Simulation summary

YRuZn2 (space group I4/mmm)
functional: DFT (LDA)
remark: doubtful: it includes the strain energy of another functional's geometry
E_f: -0.26 eV atom⁻¹

CaGeO3 wollastonite (space group P-1), Cu substituting for Ge (site 2 of 3), 1 in 6
functional: BEEF-vdW
remark: doubtful: it includes the strain energy of another functional's geometry
substitution energy: 6.08 eV

ordered Mg0.125Cd0.875Te (space group Fmm2), neutral tellurium vacancy (site 1 of 4), calculated in a cell of 32 atoms
functional: DFT-HSE06
mean radial displacement of the defect's first coordination shell (positive outward): -0.151 Å
maximum host-atom displacement: 0.907 Å

NbTaTi4Cr2N8 (space group C2/m)
functional: SevenNet-0 (machine-learned potential)
E_f: -1.23 eV atom⁻¹

SnPb3S4 (space group R-3m), neutral tin vacancy, calculated in a cell of 32 atoms
functional: DFT-r2SCAN
mean radial displacement of the defect's first coordination shell (positive outward): 0.086 Å
maximum host-atom displacement: 0.120 Å

RbPS3(110) surface (space group Immm), 10.7 Å thick film
functional: DFT (LDA)
E_vac − E_VBM: 5.17 eV

AuKBr6 (space group P-1), strontium dopant on a potassium site, 1 out of 4
functional: DFT-r2SCAN
length of lattice vector a: 5.173 Å
b: 7.308 Å
lattice constant c: 7.679 Å
doped-site bond distance d_avg, averaged over the 10 nearest neighbours: 3.453 Å
relative change in volume per atom: -1.358 %

nickel diantimonide (space group Pa-3)
functional: SevenNet-0 (machine-learned potential)
bulk elastic modulus: 95 GPa

Pt4Co, (10-11)-oriented film, approx. thickness: 7 Å, orientation: {733} (parent cubic basis), substitution: Ni for outermost Pt
functional: DFT-HSE06
D(E) averaged from about 0.2 eV below to about 0.2 eV above E_F: 0.461 states/eV per atom
spin polarization P close to the Fermi level: -25.60 %
largest local spin magnetic moment μ_spin: 2.347 μB

Ru4MoTi5 (space group P4/mmm)
functional: DFT-PBEsol
D(E) averaged from about 0.2 eV below to about 0.2 eV above E_F: 0.532 states/eV per atom
VRH shear modulus G: 97.76 GPa
VRH-averaged elastic modulus E: 255.8 GPa
elastic stiffness c11: 389.2 GPa
elastic stiffness c12: 152.9 GPa
elastic stiffness c13: 129.3 GPa

CdRhPdBa (space group Pmn2_1)
functional: DFT-r2SCAN
volume per atom: 25.6 Å^3/atom

K8Au2TeCl5 (space group Fmm2), close pair
functional: DFT (LDA)
remark: doubtful: it includes the strain energy of another functional's geometry
E(pair) − E(isolated defects): -2.088 eV

LiC2HO2(010) surface (space group P-1), 9.4 Å thick film
functional: DFT-r2SCAN
computed minimum direct energy gap: 3.467 eV

Nb2Si(100) surface (space group I4/mcm), 12.3 Å thick film
functional: DFT-HSE06
computed electronic band gap: 0.00 eV

RbHS (space group R3m)
functional: DFT-r2SCAN
E_f: -0.92 eV atom⁻¹
experimental value: RbHS (R-3m): formation enthalpy -62.4 kcal/mol (298 K)

HfCo2Si2 (space group I4/mmm), indium dopant on a silicon site, 1 out of 10
functional: mBEEF
remark: doubtful: it includes the strain energy of another functional's geometry
substitution energy: 3.06 eV

ZnAg5Sb (space group P4/mmm)
functional: PET-OMat-S (machine-learned potential)
VRH shear modulus G: 20.43 GPa
VRH-averaged elastic modulus E: 55.89 GPa
elastic stiffness c11: 87.21 GPa
elastic stiffness c12: 54.08 GPa
elastic stiffness c13: 66.39 GPa
elastic stiffness c33: 91.93 GPa

Sc4O5 (space group I4/m)
functional: DFT-HSE06
D(E) averaged from about 0.2 eV below to about 0.2 eV above E_F: 0.255 states/eV per atom

Cr4Mo(101) surface (space group I4/m), 10.6 Å thick film
functional: BEEF-vdW
D(E) averaged from about 0.2 eV below to about 0.2 eV above E_F: 1.014 states/eV per atom

MoFe2Al (space group Fm-3m), (110) surface, 6.1 Å film
functional: DFT-PBEsol
remark: not the ground state
magnetic moment per atom: 0.00 Bohr magnetons per atom

Pd8Fe2Sb(100) surface (space group C2/m), 13.3 Å thick film
functional: DFT-r2SCAN
surface energy: 1.84 J/m²

Ag3Hg2In3Te6Se2 (space group P1)
functional: DFT-r2SCAN
mass density: 6.295 g/cm3
average nearest-neighbor distance ⟨d_NN⟩: 2.716 Å
length of lattice vector a: 6.431 Å
b: 6.446 Å
lattice constant c: 12.68 Å
Te–neighbour distance averaged over the 4 closest atoms: 2.811 Å

ordered AlP0.6Sb0.4 (space group Imm2)
functional: DFT-r2SCAN
computed electronic band gap: 1.06 eV

Zn8Pt2Mn(010) surface (space group Immm), 3.5 Å thick film
functional: DFT-r2SCAN
remark: not the ground state; doubtful
spin polarization P close to the Fermi level: -28.39 %

rock-salt CdS (space group Fm-3m), Pd substituting for Cd, 1 in 27
functional: DFT-r2SCAN
substitution energy: 1.32 eV

Co2La2BC3 (space group P1)
functional: DFT-HSE06
remark: doubtful: the average over energy may be far from the value at the Fermi level itself, and can even change the other way
D(E) averaged from about 0.4 eV below to about 0.4 eV above E_F: 0.301 states/eV per atom

SnZrS4 (space group C2/m), ultrathin sheet, 2L
functional: HISS
electron affinity: 5.21 eV

Zn2Mg3CdO6 (space group Cm)
functional: DFT (LDA)
remark: doubtful
m_h* (harmonic average over directions): 0.943 m_0

ZnInYS3 (space group Cmcm), neutral yttrium-on-zinc antisite defect, calculated in a cell of 36 atoms
functional: DFT-PBEsol
remark: doubtful: two programs disagree under PBEsol
net spin magnetic moment per cell: 0.998 μB

Zn2MgN2(11-20) surface (space group P-3m1), 9.9 Å thick film
functional: r²SCAN+D3(BJ)
E_vac − E_VBM: 4.54 eV

Ga6AlP3As4 (space group Cm), neutral As vacancy (site 1 of 4), 42-atom cell
functional: DD-PBE0
remark: doubtful: the step to a band edge, which was taken from another method's bands, may not hold here
computed E_LUMO − E_HOMO: 0.000 eV

VCs2F4 (space group I4/mmm)
functional: PBEsol+DMFT
remark: not the ground state
computed electronic band gap: 3.69 eV